We ran r2SCAN on amorphous Ta50Si20N30 with one added Nb atom (inserted into the largest voids, then relaxed, average over sites) (remark: a learned potential made the glass) and found that its Bader charge of Nb (at the easiest hop's saddle) is 0.90 e, its Bader volume of Nb (at the easiest hop's saddle) is 14.6 Å³, its magnetic moment of Nb (at the easiest hop's saddle) is 0 μB and its distance from Nb to its nearest atom (at the easiest hop's saddle) is 2.15 Å.